Simulation summary

- Li₃Al₂Nb₃O₁₂ (R3̄): HSE calculated minimum vertical gap between the valence and conduction bands 4.39 eV
- CdTc₂O₇S (P3m1): HSE calculated minimum vertical gap between the valence and conduction bands 3.31 eV
- NaAg(IO₃)₂ (R3): r²SCANh calculated minimum vertical gap between the valence and conduction bands 4.33 eV, density ρ 5.01 g cm⁻³
- CdAlCl4 (P-1): HSE06+D3 calculated minimum vertical gap between the valence and conduction bands 4.11 eV, density ρ 2.91 g cm⁻³, energy above the lowest-energy combination of other phases 27 meV/atom